First-principles data

Compound, Space group, System, Functional, Remark, Result
β-zinc pyrovanadate, -, uniaxially strained by -2.4% along [100], DFT (LDA), doubtful, directional harmonic mean hole mass ⟨1/m_h*⟩⁻¹ 2.814 m_0
Ca2BiNbO6, Amm2, on the lattice of Pb2BiNbO6, DFT (r2SCAN), -, mean nearest-neighbor separation 2.040 Å; average distance from the Ca site to its 3 nearest neighbors 2.302 Å
ordered Hf0.25Ti0.75Si, "Pmmm, no. 47", P = 2.5 GPa, DFT (r2SCAN), -, volume 14.9 Å³ per atom
InGaAlN3, P3m1, -, DFT (PBE), -, conduction-band effective mass 0.27 m_0
Sr2GaVO6, "Fm-3m, no. 225", -, DFT (PBEsol), -, Poisson's ratio from the Hill-averaged bulk and shear moduli 0.259; longitudinal sound velocity v_l (polycrystalline) 7.400 km/s; transverse elastic wave velocity in the polycrystal 4.220 km/s; Debye temperature from elastic wave velocities 621.5 K
spinel zinc chromite, -, under biaxial strain of +2.4% in the (001) plane, LDA+U, not the ground state; doubtful: it includes the strain energy of another functional's geometry, E_strain 11.41 meV atom⁻¹
β-GaS, P63/mmc, +3% biaxial strain in the (0001) plane, PET-OMAD-S+D3(BJ) (machine-learned potential), -, E_strain 15.63 meV atom⁻¹; direction-averaged in-plane stress σ_ip (positive for tension) 3.849 GPa
Fe2Ni2O, "Cmmm, no. 65", uniaxially strained by +0.75% along [001], DFT (PBE), -, D(E) averaged from about 0.2 eV below to about 0.2 eV above E_F 0.648 states/eV per atom; spin polarisation near the Fermi level -61.90 %; maximum site-projected spin moment 2.936 Bohr magnetons